compound  space group  system  theory  remark  result
UNi4Sn  F-43m  -  MACE-MPA-0 (machine-learned potential)  -  frequency of the lowest Γ-point optical mode (negative values denote imaginary frequencies) 57.74 1/cm
Cu3Cd2AsO6  C2/m  -  MACE-MPA-0 (machine-learned potential)  -  frequency of the lowest Γ-point optical mode (negative values denote imaginary frequencies) 36.44 1/cm
Sr2MgS3  P-3m1  -  LDA  -  computed minimum vertical band gap 2.968 eV
B8 magnesium telluride  -  +2% uniaxial deformation along [11-20], cell otherwise fixed  r²SCAN  -  harmonic mean of the directional hole effective masses 0.340 m_0; strain energy 2.659 meV/atom; uniaxial stress (+ tensile, − compressive) 1.593 GPa
Au5Pd  P4/mmm  -  BLYP  -  E_f -0.04 eV atom⁻¹
Sr2SiPtO6  I4/m  -  PBEsol  doubtful  harmonic mean of the directional hole effective masses 1.490 m_0
MgAg4Sn  F-43m  -  PET-OMat-S (machine-learned potential)  -  V/N 20.2 Å3/atom
AgCu7  P-6m2  -  GFN1-xTB (tight binding)  -  V/N 16.0 Å3/atom
W2MoS2Se2Te2  P3m1  -  LDA  doubtful: it includes the strain energy of another functional's geometry  E_f -0.59 eV atom⁻¹
AgAuS  Ima2  -  PBEsol+D3(BJ)  doubtful: it includes the strain energy of another functional's geometry  E_f 0.07 eV atom⁻¹
TaNb3P8  P1  -  r²SCAN  -  V/N 16.0 Å3/atom
Mn2FePtNi8  Cm  -  PBEsol+DMFT  -  maximum long-time d-shell magnetic moment in the paramagnetic phase 3.478 μB; max. instantaneous d moment 3.650 μB
MnIr2In4  R-3m  -  PBEsol  not the ground state  c13 83.32 GPa; c33 224.8 GPa; c44 42.82 GPa; largest on-site spin moment 3.518 μB; ν_VRH 0.374; aggregate compressional wave velocity V_P 4.011 km/s
NdBiTe  P4/nmm  -  r²SCAN  -  total magnetic moment per atom 1.01 μB per atom
MnRu2Co3  C2/m  -  PBEsol  doubtful  total magnetic moment per atom 0.11 μB per atom
As8Te3  R-3m  -4.5% (0001) biaxial strain, out-of-plane dimension fixed  rev-vdW-DF2  -  N(E) within ~0.4 eV of E_F 0.256 states/eV per atom; ⟨σ_∥⟩ (tension positive) -7.096 GPa
Fe3As2O8  P-1  -  r2SCAN+rVV10  -  computed electronic band gap 0.48 eV
Mg4SSe3  Amm2  +2.4% equibiaxial strain in (001)  GLLB-SC  -  CBM effective mass 0.26 m_0
AgC6F5 (pentafluorophenylsilver)  Cmcm  +3.38% shear, axes [001] and [100]  LDA  -  CBM effective mass 1.42 m_0
Au8InSn2  C2/m  -2.25% equibiaxial strain in (001)  PBEsol  -  maximum first-shell bond length around gold 3.429 Å; perpendicular strain ε_⊥ along the (001) normal 4.874 %
VMo2  P-3m1  -  PET-OMat-S (machine-learned potential)  -  frequency of the lowest Γ-point optical mode (negative values denote imaginary frequencies) 210.4 1/cm
Nb4CoPtAl6  P-3m1  -2.4% biaxial strain in the (0001) plane, other dimensions held  r²SCAN  -  mean nearest-neighbor separation 2.552 Å; d_min(Al–first shell) 2.399 Å; maximum first-shell bond length around aluminum 2.962 Å
PdIn3  Pmmn  cell parameters taken from PdSn3  r²SCAN  -  mean nearest-neighbor separation 2.785 Å; In-site bond distance averaged over the first neighbor shell 3.146 Å
K3NbSe2Te2  Fmm2  -  TM  -  harmonic mean of the directional hole effective masses 0.805 m_0
Ta3NbO10  Cm  +0.8% equibiaxial strain in (001)  vdW-DF-cx  doubtful  harmonic mean of the directional hole effective masses 2.150 m_0
Cs2KHTe2O8  C2/m  -  r²SCAN  -  E_f -1.36 eV atom⁻¹
Ba2ZnWO6 (barium zinc tungstate)  Fm-3m  -  rSCAN  -  computed electronic band gap 3.27 eV
La2AgSi2  C2/m  -  vdW-DF-cx  doubtful: it includes the strain energy of another functional's geometry  E_f -0.62 eV atom⁻¹
CaCoNiGe2  I-4m2  -  HSEsol  -  total magnetic moment per atom 0.25 μB per atom
In3As2Sb  P31m  -  PBEsol  -  V/N 30.3 Å3/atom
A15 Ti3Ir  Pm-3n  +1.5% uniaxial deformation along [110]  revTPSS  doubtful: the cells may differ in a second way, such as a distortion that only some of them made, so their differences needn't come from the stated change  N(E) within ~0.2 eV of E_F 1.210 states/eV per atom
Hf2W2SSe7  P3m1  -  HSE06  -  N(E) within ~0.4 eV of E_F 0.216 states/eV per atom